crystal  space group  case  method  remark  result
one Ir atom on suspended single-layer 1H-MoS$_2$ with one O substituting for S on the upper side  -  as adsorbed, incident from above  r2SCAN+rVV10  -  Bader charge of Ir 0.15 e; m$_{Hirshfeld}$(Ir) 0.54 μ_B; total spin moment M$_{tot}$ 1 μ_B; shortest Ir-S distance 2.13 angstrom; shortest Ir-Mo distance 2.73 angstrom
interstitial Ir in amorphous Zr$_{41}$Si$_{11}$N$_{48}$  -  geometry-optimized from the largest cavities, site average  DFT-r2SCAN  a learned potential made the glass  Bader charge of Ir at the transition state of the easiest hop -1.53 e; Bader volume of Ir at the transition state of the easiest hop 26.6 Å^3; magnetic moment of Ir at the easiest hop's saddle 0.0 μ_B; nearest-neighbor distance of Ir at the saddle point of the lowest-barrier hop 2.21 angstrom
uncovered (111) face of iridium  -  surface Ir atom (bonded to 9 Ir, and to O of the adsorbate; 0.1 Å above the adsorbate-free surface's top heavy atom; one of 3 alike) beside intact adsorbed RuO4, coverage 0.98 × 10¹⁴ cm⁻²  r2SCAN on r2SCAN+rVV10 geometries  at best metastable, as a reacted form is lower  ground-state Bader charge of Ir 0.31 e; net Bader charge of the core-ionized iridium atom, core-hole charge included 0.13 e; initial-state Ir 4f7/2 CLS range over like atoms (max − min) 0.13 eV
Cu  Fm$\bar{3}$m  Ir_Cu at the unstable stacking fault along the 1/6[11$\bar{2}$] slip path on (111)  DFT-r2SCAN  -  Bader charge on Ir at the site closest to the fault plane -0.67 e; distance between iridium and its closest atom, for Ir on the site nearest the fault plane 2.513 angstrom; Q$_{Bader}$(Ir), far from the fault -0.68 e; nearest-neighbor distance of Ir far from the fault 2.558 angstrom; defect relaxation volume away from the fault, in the bulk-like region 3.7 Å^3